Simulation summary

Formula  Space group  Case  Method  Calculated VBM–CBM gap [eV]
Cu2ZnCl4  P-42m, No. 111  -  GFN1-xTB (tight binding)  2.67
Au2CdHfSe2Te2  Fmm2, No. 42  -  DD-PBE0  0.92
LiRhS2  P-3m1, No. 164  +4.5% shear strain between [0001] and [1-100]  DFT (LDA)  0.66
TiMoCN  P4mm, No. 99  -  HSEsol+SOC  0.00